DFT results

Cs3B7O12 in R3m | DFT (PBEsol) | largest longitudinal piezoelectric stress coefficient: 0.85 C/m² | hydrostatic piezoelectric coefficient: 6.3 pC/N | largest coupling of a longitudinal thickness vibration: 10.0 % | least principal strain coefficient in a field along the polar axis: -1.0 pC/N
monoclinic Zn3SiO5 in P21 | DFT (r2SCAN) | largest longitudinal piezoelectric stress coefficient: 0.89 C/m² | largest longitudinal piezoelectric strain coefficient: 9.0 pC/N | largest longitudinal piezoelectric voltage coefficient: 123.1 mV m/N | largest piezoelectric shear coefficient: 13.4 pC/N | hydrostatic piezoelectric coefficient: 1.2 pC/N | largest coupling of a longitudinal thickness vibration: 7.3 %
rhombohedral KNa11Al4F24 in R3 | DFT (r2SCAN) | largest longitudinal piezoelectric stress coefficient: 1.56 C/m² | largest longitudinal piezoelectric voltage coefficient: 315.5 mV m/N | largest coupling of a longitudinal thickness vibration: 33.3 % | largest coupling of a shear thickness vibration: 36.5 % | largest transverse coefficient e31,f of a clamped film: 1.61 C/m²
triclinic Zn8(NH2)8ClF7 in P1 | DFT (r2SCAN) | largest longitudinal piezoelectric stress coefficient: 0.18 C/m² | largest transverse coefficient e31,f of a clamped film: 0.17 C/m² | largest harvesting figure e31,f²/ε: 0.5 GPa
trigonal LiCr(TeO3)2 in P3 | r2SCAN+U | largest longitudinal piezoelectric stress coefficient: 1.48 C/m² | largest longitudinal piezoelectric strain coefficient: 23.2 pC/N | largest piezoelectric shear coefficient: 48.3 pC/N | hydrostatic piezoelectric coefficient: 19.7 pC/N | least principal strain coefficient in a field along the polar axis: 4.8 pC/N | largest transverse coefficient e31,f of a clamped film: 0.91 C/m²
orthorhombic ScAl14N15 in Cmc21 | DFT (r2SCAN) | largest longitudinal piezoelectric stress coefficient: 1.75 C/m² | largest longitudinal piezoelectric strain coefficient: 6.7 pC/N | largest longitudinal piezoelectric voltage coefficient: 64.4 mV m/N | largest piezoelectric shear coefficient: 7.9 pC/N | hydrostatic piezoelectric coefficient: 1.5 pC/N | largest coupling of a longitudinal thickness vibration: 9.0 %
orthorhombic CdZnO2 in Pmn21 | DFT (r2SCAN) | largest longitudinal piezoelectric stress coefficient: 2.01 C/m² | largest longitudinal piezoelectric strain coefficient: 54.3 pC/N | largest longitudinal piezoelectric voltage coefficient: 221.3 mV m/N | largest piezoelectric shear coefficient: 62.2 pC/N | hydrostatic piezoelectric coefficient: 13.1 pC/N | largest coupling of a longitudinal thickness vibration: 24.1 %
monoclinic MgNiP2O7 in Cc | r2SCAN+U | largest longitudinal piezoelectric stress coefficient: 1.01 C/m² | hydrostatic piezoelectric coefficient: 1.9 pC/N | largest transverse coefficient e31,f of a clamped film: 2.02 C/m²
triclinic Li6Mg3CrSi2O12 in P1 | r2SCAN+U | largest longitudinal piezoelectric stress coefficient: 1.12 C/m² | largest longitudinal piezoelectric strain coefficient: 13.7 pC/N | largest piezoelectric shear coefficient: 17.0 pC/N | hydrostatic piezoelectric coefficient: 2.4 pC/N | largest transverse coefficient e31,f of a clamped film: 0.96 C/m²
rhombohedral Na9Be3B10O21(BO3) in R3 | DFT (r2SCAN) | largest longitudinal piezoelectric stress coefficient: 0.29 C/m² | largest longitudinal piezoelectric strain coefficient: 4.4 pC/N | largest longitudinal piezoelectric voltage coefficient: 87.0 mV m/N | largest piezoelectric shear coefficient: 9.3 pC/N | least principal strain coefficient in a field along the polar axis: 0.3 pC/N | largest transverse coefficient e31,f of a clamped film: 0.42 C/m²
Cs5Ta2Nb3O10F10 in Pc | DFT (r2SCAN) | largest longitudinal piezoelectric stress coefficient: 5.24 C/m² | largest longitudinal piezoelectric strain coefficient: 196.8 pC/N | largest longitudinal piezoelectric voltage coefficient: 163.4 mV m/N | largest piezoelectric shear coefficient: 417.1 pC/N | hydrostatic piezoelectric coefficient: 28.6 pC/N | largest coupling of a longitudinal thickness vibration: 50.4 %